Formula, Case, Functional, Remark, Result
amorphous indium-gallium oxide (2:1 In:Ga), hydroxyl's O at interstitial H (charge -1; with two electrons trapped on metals), LAK on r2SCAN geometries, such values missed their lab check; a learned potential made the glass; most sites may ionize in a larger cell; some sites aren't minima in HSE06; some sites include a lasting rearrangement of the glass; most sites are probably less stable than at charge +1, "mean abs(C_Q) of ¹⁷O over 33 sites 5.63 MHz; lowest absolute value of C_Q(¹⁷O) across 33 sites 3.70 MHz; max abs(C_Q) of ¹⁷O over 33 sites 7.19 MHz; 1σ scatter of absolute ¹⁷O C_Q values over 33 sites 1.02 MHz; mean absolute value of C_Q(O-17) over the 5 sites bonded to 2 In 6.17 MHz; ¹⁷O NMR quadrupolar coupling magnitude abs(C_Q), averaged over the 10 sites with 2 O–In and 1 O–Ga bonds each 5.75 MHz"
amorphous In-Ga-Zn-O (In:Ga:Zn = 2:1:3), O atom (of those within 4 Å) whose 1s level changes most at an O vacancy (charge 0), LAK on r2SCAN geometries, such values missed their lab check; a learned potential made the glass; some sites may ionize in a larger cell; some sites include a lasting rearrangement of the glass, "¹⁷O NQCC magnitude abs(C_Q), averaged over the 5 sites where it is bonded to 1 In, 1 Ga and 2 Zn 2.27 MHz"
InGaZnO4 in a low-density amorphous state at 4.75 g/cm³, hydroxyl's O at interstitial H (charge +1), LAK on r2SCAN geometries, such values missed their lab check; a learned potential made the glass; some sites aren't minima in HSE06; some sites include a lasting rearrangement of the glass, "¹⁷O NQCC magnitude abs(C_Q), averaged over the 4 sites where it is bonded to 1 In, 1 Ga and 1 Zn 5.99 MHz"
amorphous In-Ga-Zn oxide (In:Ga:Zn = 4:2:3), O atom (of those within 4 Å) whose 1s level changes most at interstitial H (charge -1), DFT (r2SCAN), such values missed their lab check; a learned potential made the glass; some sites include a lasting rearrangement of the glass; most sites probably have a lower form, mean abs(C_Q) of ¹⁷O over 24 sites 3.48 MHz; lowest absolute value of C_Q(¹⁷O) across 24 sites 1.35 MHz; max abs(C_Q) of ¹⁷O over 24 sites 5.67 MHz; 1σ scatter of absolute ¹⁷O C_Q values over 24 sites 1.28 MHz
amorphous indium-gallium oxide (1:5 In:Ga), O atom (of those within 4 Å) whose 1s level changes most at an O vacancy (charge +2), DFT (r2SCAN), such values missed their lab check; a learned potential made the glass; some sites aren't minima in HSE06; most sites include a lasting rearrangement of the glass, mean abs(C_Q) of ¹⁷O over 38 sites 5.26 MHz; lowest absolute value of C_Q(¹⁷O) across 38 sites 2.36 MHz; max abs(C_Q) of ¹⁷O over 38 sites 7.53 MHz; 1σ scatter of absolute ¹⁷O C_Q values over 38 sites 1.25 MHz; mean absolute value of C_Q(O-17) over the 4 sites bonded to 2 Ga 5.25 MHz; mean absolute value of C_Q(O-17) over the 20 sites bonded to 3 Ga 5.57 MHz
amorphous In-Ga-Zn-O (In:Ga:Zn = 10:1:1), hydroxyl's O at interstitial H (charge -1; with two electrons trapped on metals), LAK on r2SCAN geometries, such values missed their lab check; a learned potential made the glass; most sites may ionize in a larger cell; some sites aren't minima in HSE06; most sites include a lasting rearrangement of the glass; most sites are probably less stable than at charge +1, "mean abs(C_Q) of ¹⁷O over 30 sites 5.82 MHz; lowest absolute value of C_Q(¹⁷O) across 30 sites 4.21 MHz; max abs(C_Q) of ¹⁷O over 30 sites 7.35 MHz; 1σ scatter of absolute ¹⁷O C_Q values over 30 sites 0.80 MHz; mean absolute value of C_Q(O-17) over the 7 sites bonded to 2 In 5.82 MHz; ¹⁷O NMR quadrupolar coupling magnitude abs(C_Q), averaged over the 3 sites with 2 O–In and 1 O–Ga bonds each 5.79 MHz"
amorphous In-Ga-Zn oxide (In:Ga:Zn = 2:1:1), O atom (of those within 4 Å) whose 1s level changes most at an O vacancy holding one H (charge -1; with two electrons trapped on metals), LAK on r2SCAN geometries, such values missed their lab check; a learned potential made the glass; most sites may ionize in a larger cell; some sites aren't minima in HSE06; some sites include a lasting rearrangement of the glass; most sites are probably less stable than at charge +1, "mean abs(C_Q) of ¹⁷O over 34 sites 3.76 MHz; lowest absolute value of C_Q(¹⁷O) across 34 sites 1.05 MHz; max abs(C_Q) of ¹⁷O over 34 sites 5.73 MHz; 1σ scatter of absolute ¹⁷O C_Q values over 34 sites 1.18 MHz; ¹⁷O NMR quadrupolar coupling magnitude abs(C_Q), averaged over the 6 sites with 2 O–In and 1 O–Ga bonds each 4.61 MHz; ¹⁷O NMR quadrupolar coupling magnitude abs(C_Q), averaged over the 3 sites with 2 O–In and 1 O–Zn bonds each 4.43 MHz"
amorphous gallium-zinc oxide (2:1 Ga:Zn), hydroxyl's O at interstitial H (charge +1), DFT (r2SCAN), such values missed their lab check; a learned potential made the glass; some sites include a lasting rearrangement of the glass, "mean abs(C_Q) of ¹⁷O over 32 sites 6.01 MHz; lowest absolute value of C_Q(¹⁷O) across 32 sites 3.34 MHz; max abs(C_Q) of ¹⁷O over 32 sites 7.75 MHz; 1σ scatter of absolute ¹⁷O C_Q values over 32 sites 0.98 MHz; mean absolute value of C_Q(O-17) over the 12 sites bonded to 2 Ga 6.51 MHz; ¹⁷O NMR quadrupolar coupling magnitude abs(C_Q), averaged over the 10 sites with 1 O–Ga and 1 O–Zn bonds each 6.40 MHz"
amorphous In-Ga-Zn-O (In:Ga:Zn = 5:1:6), hydroxyl's O at an O vacancy holding two H (charge +2), LAK on r2SCAN geometries, such values missed their lab check; a learned potential made the glass; some sites include a lasting rearrangement of the glass, mean abs(C_Q) of ¹⁷O over 7 sites 4.73 MHz; lowest absolute value of C_Q(¹⁷O) across 7 sites 3.04 MHz; max abs(C_Q) of ¹⁷O over 7 sites 6.65 MHz; 1σ scatter of absolute ¹⁷O C_Q values over 7 sites 1.38 MHz
amorphous In-Ga-Zn-O (In:Ga:Zn = 1:1:4), hydroxyl's O at an O vacancy holding two H (charge +2), DFT (r2SCAN), such values missed their lab check; a learned potential made the glass; some sites aren't minima in HSE06, mean abs(C_Q) of ¹⁷O over 6 sites 5.59 MHz; lowest absolute value of C_Q(¹⁷O) across 6 sites 4.52 MHz; max abs(C_Q) of ¹⁷O over 6 sites 6.56 MHz; 1σ scatter of absolute ¹⁷O C_Q values over 6 sites 0.66 MHz
amorphous In-Ga-Zn oxide (In:Ga:Zn = 2:1:2), O atom (of those within 4 Å) whose 1s level changes most at an O vacancy (charge +2), HSE06 on r2SCAN geometries, such values missed their lab check; a learned potential made the glass; some sites include a lasting rearrangement of the glass, "¹⁷O NMR quadrupolar coupling magnitude abs(C_Q), averaged over the 3 sites with 2 O–In and 2 O–Zn bonds each 3.16 MHz; ¹⁷O NMR quadrupolar coupling magnitude abs(C_Q), averaged over the 3 sites with 3 O–In and 1 O–Zn bonds each 2.28 MHz; ¹⁷O NQCC magnitude abs(C_Q), averaged over the 4 sites where it is bonded to 1 In, 1 Ga and 1 Zn 5.42 MHz"
amorphous In-Ga-Zn-O (In:Ga:Zn = 1:3:2), O atom (of those within 4 Å) whose 1s level changes most at an O vacancy holding one H (charge -1; with two electrons trapped on metals), DFT (r2SCAN), such values missed their lab check; a learned potential made the glass; some sites may ionize in a larger cell; some sites aren't minima in HSE06; some sites include a lasting rearrangement of the glass; most sites are probably less stable than at charge +1, "mean abs(C_Q) of ¹⁷O over 26 sites 4.19 MHz; lowest absolute value of C_Q(¹⁷O) across 26 sites 2.04 MHz; max abs(C_Q) of ¹⁷O over 26 sites 6.31 MHz; 1σ scatter of absolute ¹⁷O C_Q values over 26 sites 1.14 MHz; ¹⁷O NMR quadrupolar coupling magnitude abs(C_Q), averaged over the 7 sites with 2 O–Ga and 1 O–Zn bonds each 4.87 MHz; ¹⁷O NMR quadrupolar coupling magnitude abs(C_Q), averaged over the 3 sites with 1 O–Ga and 2 O–Zn bonds each 5.14 MHz"